First-principles data

| Compound | Space group | Functional | Average volume per atom [A^3/atom] |
|---|---|---|---|
| Y₂Pt₃CuAl₂ | P3m1 | r²SCAN | 18.4 |